We ran SCAN on InAlN2 in P-6m2 (at 16 GPa) and found that its hole effective mass (harmonic mean over directions) is 0.587 m_e.

We ran LDA (VWN) on HfSiC$_2$ in R3m, rhombohedral (remark: doubtful) and found that its hole effective mass (harmonic mean over directions) is 1.175 m_e.

We ran PBEsol on α-quartz SiO$_2$ (remark: doubtful) and found that its hole effective mass (harmonic mean over directions) is 3.304 m_e.

When W$_2$Mo$_2$S$_3$Se$_5$ in P3m1, trigonal is calculated with GLLB-SC, the hole effective mass (harmonic mean over directions) is 0.986 m_e.

When 4H-SiC (+3% uniaxial strain along [0001], other dimensions held) is calculated with r²SCAN, the hole effective mass (harmonic mean over directions) is 0.656 m_e, the strain energy E$_s$ is 15.87 meV atom⁻¹ and the uniaxial stress (tension positive) is 16.00 GPa. As measured, unstrained SiC (4H, P63mc) has a hole mass of 1 m_e (density-of-states).

When GeSi$_3$O$_8$ in Cmmm, orthorhombic (-1.5% biaxial strain in the (001) plane) is calculated with PBEsol, the hole effective mass (harmonic mean over directions) is 1.191 m_e and the mean in-plane stress σ$_∥$ (positive = tensile) is -8.104 GPa.

We ran LDA on SnZnO2 in P4mm and found that its hole effective mass (harmonic mean over directions) is 0.993 m_e.

We ran r²SCAN on Mg4SSeTe2 in P3m1 and found that its hole effective mass (harmonic mean over directions) is 0.558 m_e.

We ran PBEsol on cubic double perovskite Sr₂CdWO₆ in Fm3̄m, no. 225 (at 2 GPa) and found that its hole effective mass (harmonic mean over directions) is 0.619 m_e.

We ran GFN1-xTB (tight binding) on alpha-Si3N4 in P31c (remark: doubtful) and found that its hole effective mass (harmonic mean over directions) is 2.507 m_e.

We ran LDA on Pb$_2$HfZrS$_6$ in Pmm2, orthorhombic and found that its hole effective mass (harmonic mean over directions) is 0.669 m_e.

When Sc$_3$Y$_2$Al$_3$N$_8$ in Cm, monoclinic (on the lattice of Sc3In2Al3N8) is calculated with PBE, the hole effective mass (harmonic mean over directions) is 0.468 m_e.

When SnSi$_3$O$_8$ in Fmm2, orthorhombic (on the lattice of GeSi3O8) is calculated with r²SCAN (remark: doubtful), the hole effective mass (harmonic mean over directions) is 2.101 m_e.

When Be2Cd2SeTe3 in C2 is calculated with PBE, the hole effective mass (harmonic mean over directions) is 0.245 m_e.

We ran r²SCAN on AlGaHfMoO$_8$ in Cm, monoclinic (remark: doubtful) and found that its hole effective mass (harmonic mean over directions) is 6.178 m_e.

When Mg$_2$CdZn$_3$O$_6$ in P3m1, trigonal (+2.4% biaxial strain in the (11-20) plane, other dimensions held) is calculated with PBEsol, the hole effective mass (harmonic mean over directions) is 1.105 m_e and the mean in-plane stress σ$_∥$ (positive = tensile) is 8.387 GPa.

When BaPdS$_2$ in Imma, orthorhombic is calculated with r²SCAN, the hole effective mass (harmonic mean over directions) is 0.734 m_e.

When GaAl$_2$P$_2$Sb in Imm2, orthorhombic is calculated with WC, the hole effective mass (harmonic mean over directions) is 0.230 m_e.

We ran PBE on Zr2Fe2AsI in R3m (remark: doubtful) and found that its hole effective mass (harmonic mean over directions) is 1.274 m_e.

When GaAlAs$_2$ in Cm, monoclinic (+1.6% uniaxial strain along [100]) is calculated with PBEsol, the hole effective mass (harmonic mean over directions) is 0.148 m_e, the strain energy E$_s$ is 2.149 meV atom⁻¹ and the uniaxial stress (tension positive) is 1.909 GPa.

When Zn$_3$SSe$_2$ in Imm2, orthorhombic is calculated with SCAN, the hole effective mass (harmonic mean over directions) is 0.311 m_e.

When TaVMoO$_8$ in Cm, monoclinic (+2% uniaxial strain along [001]) is calculated with PBEsol, the hole effective mass (harmonic mean over directions) is 2.374 m_e, the strain energy E$_s$ is 1.969 meV atom⁻¹ and the uniaxial stress (tension positive) is 2.239 GPa.

We ran PBE+D3(BJ) on Ga$_4$TeSe$_2$S in P3m1, trigonal and found that its hole effective mass (harmonic mean over directions) is 0.261 m_e.

When GeSi$_5$N$_8$ in Pm, monoclinic (-3% biaxial strain in the (010) plane) is calculated with rev-vdW-DF2, the hole effective mass (harmonic mean over directions) is 0.976 m_e.

When K$_5$Sr$_2$P$_3$ in Fmmm, orthorhombic is calculated with PBE, the hole effective mass (harmonic mean over directions) is 0.630 m_e.

We ran LDA on Ga$_2$PAs in Cmm2, orthorhombic (-3% uniaxial strain along [100]) and found that its hole effective mass (harmonic mean over directions) is 0.141 m_e.

When WMo3S8 in Imm2 (+3% biaxial strain in the (010) plane) is calculated with PBE+D3(BJ), the hole effective mass (harmonic mean over directions) is 0.596 m_e, the strain energy E$_s$ is 25.71 meV atom⁻¹ and the mean in-plane stress σ$_∥$ (positive = tensile) is 7.759 GPa.

When LuGa2AlS6 in R3 (+4.5% biaxial strain in the (0001) plane, other dimensions held) is calculated with rev-vdW-DF2, the hole effective mass (harmonic mean over directions) is 0.625 m_e.

When NiPSe$_3$ in R3, rhombohedral (+0.75% biaxial strain in the (0001) plane) is calculated with rev-vdW-DF2 (remark: doubtful: the gap is so narrow that the bands may be inverted), the hole effective mass (harmonic mean over directions) is 0.833 m_e.

When a 2D sheet of HfZrN$_2$Br$_2$ (+6% uniaxial strain in its plane, at right angles to a shortest lattice vector, other dimensions held) is calculated with PBEsol, the hole effective mass (harmonic mean over directions) is 1.395 m_e, the strain energy E$_s$ is 30.88 meV atom⁻¹ and the σ$_{2D}$ (uniaxial, tensile positive) is 8.384 N/m.

When W$_2$Se$_3$Te in P3m1, trigonal is calculated with PBE+D3(BJ), the hole effective mass (harmonic mean over directions) is 0.955 m_e.

When ScInN$_2$ in R-3m, rhombohedral is calculated with LDA, the hole effective mass (harmonic mean over directions) is 0.397 m_e, the shear modulus (VRH average) is 116.1 GPa, the polycrystalline Young's modulus (Hill) is 294.0 GPa, the elastic constant C$_{11}$ is 409.2 GPa and the elastic constant C$_{12}$ is 123.4 GPa.